First-principles data

| formula | space group | case | functional | remark | result |
|---|---|---|---|---|---|
| two-atom system of uncharged Cu and Rb in free space | - | ΔE = E<sub>pair</sub> − ΣE_atom, lowest electronic state identified | scalar-relativistic Hartree-Fock | not checked against measurements | interaction energy (0.6 Å apart) 969.1 eV; interaction energy (0.7 Å apart) 550.4 eV; interaction energy (0.8 Å apart) 310.1 eV; interaction energy (0.9 Å apart) 183.6 eV; interaction energy (1 Å apart) 113.8 eV; interaction energy (1.1 Å apart) 73.07 eV |
| Y,Ti-codoped t-ZrO<sub>2</sub> (P42/nmc) with 6.25% Y and 3.12% Ti on the cation sublattice and 1.56% of O sites vacant for charge compensation | - | cell and ions relaxed to zero stress, single Zr<sub>29</sub>Y<sub>2</sub>TiO<sub>63</sub> SQS cell | r2SCAN+rVV10 | not checked against measurements | shortest edge of the pseudocubic cell 5.099 Å; middle edge of the pseudocubic cell 5.099 Å; longest edge of the pseudocubic cell 5.171 Å |
| the gas-phase dissociative ionization e⁻ + YCl2(OMe) → YCl2⁺ + OCH3 + 2 e⁻ | - | - | B2GP-PLYP-D3(BJ)//ωB97X-D3(BJ) | not checked against measurements | thermochemical threshold energy at 0 K 11.67 eV |
| aqueous Ge-Si oxidation by CH3CO3H (SiGe cluster model: GeH(SiH<sub>3</sub>)F-SiH<sub>3</sub>) | - | extra explicit H2O: 3, etchant: 1 mol/L, reaction type: multistep oxidation | PBE0-D3(BJ)/SMD//B3LYP-D4 | this method missed its lab check; the change with temperature is unreliable; ωB97M-V's barriers for Ge and SiGe are far above those from measured etch rates | log10 of the Eyring rate per bond in s⁻¹ (80 °C, 1 mol/L of etchant) 0.1 |
| amorphous Al<sub>2</sub>O<sub>3</sub> film on amorphous InGa<sub>3</sub>Zn<sub>2</sub>O<sub>8</sub> | - | O atom (bonded to 1 H at 0.99 Å, 1 Al at 1.83 Å and 1 Ga at 1.96 Å; bonded to the added H; at the interface) at an O vacancy with added 2 H (charge +4; 0.7 Å into the amorphous InGa3Zn2O8 from the interface) in a stack | r2SCAN ΔSCF on HSE06 geometries | atoms' shifts narrowly missed their lab check; one small model of the interface; includes a wider rearrangement of the stack; the passivant doesn't stay bonded at the defect | core-level O 1s binding-energy shift (relative to the mean line inside the amorphous InGa3Zn2O8 without the defect) 2.66 eV |
| first transition state in the aqueous cleavage of the Si-N bond of Si(NH2)3-NHSiH3 (a cluster model of silicon nitride) by NH2OH (by its O) | - | 3 further explicit waters, etchant at 1 mol/L, associative path; at this point: Si-O forms and H transfer | ωB97M-V/SMD//B3LYP-D4 | - | Si-N Wiberg bond order (bond to the leaving group) 0.82; intrinsic atomic orbital charge on the central Si 1.75 e; intrinsic atomic orbital charge on the leaving N -1.18 e; Si-O Wiberg bond order (forming bond) 0.11 |
| single Si adatom on bare Si(100), with buckled dimers (p(2×2)) | - | - | r2SCAN+rVV10 | this method missed its lab check on barriers; the search for paths was incomplete; a saddle lies slightly off the traced path; probably depends on the cell's size | hopping diffusion barrier in the easiest direction 0.757 eV; hopping diffusion barrier in the second easiest direction 1.232 eV |
| amorphous TiO2 with 4.1 OH per nm² | - | tetrakis(dimethylamido)hafnium adsorbed on a full inhibitor layer of ethanol (bound by EtOH + OH* → C2H5O* + H2O; 4.1 per nm²), 1.46 nm² cell | r2SCAN+rVV10 | one patch of a glass that a learned potential made | shortest distance from the molecule's N to the surface's Ti 2.13 Å; shortest distance from the molecule's Hf to an inhibitor's O 2.19 Å; height of the precursor's Hf above the undisturbed layer's top heavy atom 0.2 Å; net Bader charge of the adsorbed molecule 0.15 e |
| monoclinic HfO<sub>2</sub> | P2<sub>1</sub>/c | Pd substitutional on Hf, spin state with total moment 1 μB for defect charge -1 and 0 μB for defect charge -2, metastable form of the defect at charge -1 | HISS | a lower electronic state was found; the carrier changes its orbital on the way; the host also self-traps holes; from an extrapolated curve; such barriers missed their lab check, and real ones can be far lower | classical capture barrier from the configuration-coordinate curves (hole capture at charge -2) 0.41 eV |
| an O vacancy holding one H in amorphous In-Ga-Zn oxide (In:Ga:Zn = 1:3:2) | - | charge +1, with H bonded to Ga at 1.67 Å, Ga at 1.85 Å, and 2.69 Å from the nearest O | r2SCAN | a learned potential made the glass; this method's wavenumbers just missed their lab check | highest harmonic wavenumber of H 1553 cm-1; Bader charge of H -0.46 e |
| 2-atom W nanocluster on adsorbate-free beta-Mo<sub>2</sub>N(001) | - | putative global minimum, unreacted with the surface | RPBE | the same calculation in r2SCAN+rVV10 missed its lab check; rests on an intact structure that is metastable against reacting with the surface | binding energy per atom against isolated adatoms (positive if bound) 0.35 eV; energy to detach one atom as an isolated adatom 0.69 eV; energy per atom relative to the bulk metal 2.60 eV; binding energy per atom against free atoms (positive if bound) 5.06 eV |
| the aqueous cleavage of the Si-Br bond of Si(SiH3)3-Br (a cluster model of silicon after a halogen's etch) by HO2⁻ (keeping its O-O bond) | - | 3 further explicit waters, etchant at 1 mol/L, associative path | PBE0-D3(BJ)/SMD//B3LYP-D4 | this method missed its lab check; rough, as its top isn't a saddle | Gibbs energy barrier at 25 °C (largest rise from the reactants or any minimum reached first) 36.1 kJ/mol; log10 of the Eyring rate per bond in s⁻¹ (25 °C, 1 mol/L of etchant) 6.5 |